Simulation summary

## Ga2O3 (amorphous), O atom (bonded to 3 Ga; 3.39 Å from the defect) at an O vacancy (charge 0; the missing O was bonded to 3 Ga; nearest metals Ga at 1.2 Å, Ga at 1.9 Å, Ga at 2.5 Å, Ga at 3.3 Å and Ga at 3.4 Å)
r2SCAN meta-GGA results
remark: not checked against measurements; a learned potential made the glass; includes a lasting rearrangement of the glass; with the core hole its sign may differ
initial-state O 1s binding-energy shift (relative to its element's mean in the defect-free film): -0.29 eV
initial-state O 1s binding-energy shift (relative to the same atom without the defect): 0.07 eV

## P substituting for Ni at the Σ5 (210)[001] symmetric tilt grain boundary in fluorite NiSi2, one solute atom per 1.30 nm²
r2SCAN meta-GGA results
remark: not checked against measurements; a lower, rearranged form isn't counted
segregation energy from a substitutional site in bulk NiSi2 (negative if bound) (most stable site): -1.65 eV

## reaction Ru(C2H5)Cp(CO)2* → Ru(cyclo[CCHCHCHCH])(C2H5)(CO)2* + H* on Ru(0001) precovered with 1.3 (Cp) per nm², 1.59 nm² cell
r²SCAN+rVV10//rev-vdW-DF2 results
remark: the same calculation in rev-vdW-DF2 missed its lab check on clean surfaces' barriers
activation barrier from the adsorbed reactant: 0.10 eV
energy of the transition state relative to the gas-phase reactant: -3.13 eV
energy of the transition state less that on the clean surface, both relative to the gas: 0.03 eV

## aqueous oxidation of the Si-H bond of Si(BH3⁻)(SiH3)(OH)-H (a cluster model of silicon with boron) by H2O2, 3 further explicit waters, etchant at 1 mol/L, one-step oxidation
PBE0-D3(BJ)/SMD//B3LYP-D4 results
remark: this method missed its lab check; the change with temperature is unreliable; B3LYP-D4 and ωB97M-V disagree, so the saddle may be misplaced
log10 of the Eyring rate per bond in s⁻¹ (80 °C, 1 mol/L of etchant): -5.1

## a-In–Ga–Zn–O with cation ratio In:Ga:Zn = 2:1:1, O atom (bonded to 3 In; 2.75 Å from the defect) at an O vacancy (charge +2; the missing O was bonded to 4 In; nearest metals In at 2.1 Å, In at 2.5 Å, In at 2.6 Å, In at 2.7 Å and Zn at 3.6 Å)
r2SCAN meta-GGA results
remark: such values missed their lab check; a learned potential made the glass
quadrupole coupling C_Q of ¹⁷O: 5.58 MHz
field-gradient asymmetry η: 0.46

## amorphous In-Ga-O with In:Ga = 1:2, In atom (neighbours O at 2.11, 2.16, 2.19, 2.19, 2.20 and 2.27 Å; nearest metal Ga at 3.12 Å; 2.08 Å from the defect) at an O vacancy (charge +2; the missing O was bonded to 2 In and 2 Ga; nearest metals In at 2.1 Å, Ga at 2.4 Å, Ga at 2.5 Å, In at 2.5 Å and Ga at 3.6 Å)
r2SCAN meta-GGA results
remark: not checked against measurements; a learned potential made the glass; without the cell's charged background, about 0.2 eV higher per unit of positive charge; with the core hole its sign may differ
initial-state In 1s binding-energy shift (relative to its element's mean in the defect-free film): -0.07 eV
initial-state In 1s binding-energy shift (relative to the same atom without the defect): 0.52 eV

## Ga/Ta co-substituted Pca2₁ ZrO2 (Ga on 3.12% of cation sites, Ta on 3.12% of cation sites), stress-free, one quasi-random Zr30GaTaO64 cell
DFT-LDA results
remark: not checked against measurements
lattice constant a: 5.210 Å
lattice constant b: 5.004 Å
lattice constant c: 5.022 Å

## amorphous Si3N4 with 4.3 NH2 and 4.3 NH per nm², reaction N-H* + Hf(NMe2)4 → N-Hf(NMe2)3* + HNMe2 (Hf(NMe2)4 = tetrakis(dimethylamido)hafnium) at a full inhibitor layer of dichlorodimethylsilane (bound by SiMe2Cl2 + H* → SiC2H6Cl* + HCl; 2.6 per nm²), less one molecule per cell,, 1.16 nm² cell, gas at 10 Pa
transition-state theory on rev-vdW-DF2//r²SCAN+rVV10 results
remark: not checked against measurements; its edge-sharing tetrahedra may be unusually reactive; one patch of a glass that a learned potential made; the slab has a lower form; with estimated vibrations
log10 of the net rate per site in s⁻¹, ignoring competing reactions (150 °C): -10.0
log10 of the net rate per site in s⁻¹, ignoring competing reactions (250 °C): -9.3
log10 of the net rate per site in s⁻¹, ignoring competing reactions (350 °C): -8.8

## electron-attachment-induced OH loss from gas-phase SiF2(OH)2 giving SiF2(OH)⁻
CCSD(T)//ωB97X-D3(BJ) results
remark: not checked against measurements
thermochemical threshold energy at 0 K: 3.95 eV

## wurtzite GaN, N-site Cl, charge +2, no free-carrier scattering, 1e20 defects/cm³
PBEsol (partly with r²SCAN force constants) + T-matrix and Boltzmann transport results
remark: the same calculation in r2SCAN missed its lab check on dopants that give free carriers; the defect's scattering is probably a little low
lattice thermal conductivity at 300 K (perpendicular to c): 116 W/(m K)
lattice thermal conductivity at 300 K (along c): 112 W/(m K)

## the aqueous cleavage of the Ge-Ge bond of GeH2(OH)-GeH3 (a cluster model of germanium) by HF2⁻, 3 further explicit waters, etchant at 1 mol/L, direct path with no adduct
ωB97M-V/SMD//B3LYP-D4 results
remark: this method missed its lab check; the vibrations don't confirm a saddle; ωB97M-V's barriers for Ge and SiGe are far above those from measured etch rates
gas-phase electronic part of the Gibbs energy barrier at 25 °C: 4.1 kJ/mol
continuum solvation part of the Gibbs energy barrier at 25 °C: 60.3 kJ/mol
zero-point part of the Gibbs energy barrier at 25 °C: 6.6 kJ/mol
thermal enthalpy part of the Gibbs energy barrier at 25 °C: 0.2 kJ/mol
entropic (-TΔS) part of the Gibbs energy barrier at 25 °C: 51.2 kJ/mol

## V2B3 (Cmcm, #63)
RPBE results
remark: not checked against measurements
Fermi surface area summed over both spins: 29.8 Å⁻²
mean Fermi velocity: 4.09 ×10⁵ m/s
density of states at the Fermi level: 0.428 states/(eV atom)